DFT results

formula & space group & system & functional & result \\
\hline
cubic Al1 B3 N4 & P-43m & -3% uniaxial strain along [111] & HSE06+BSE & n(589 nm) with excitonic effects 2.142 \\
cubic Ga1 Pd1 Pt1 Ti1 & F-43m & - & HSE06 & heat of formation -0.91 eV atom⁻¹ \\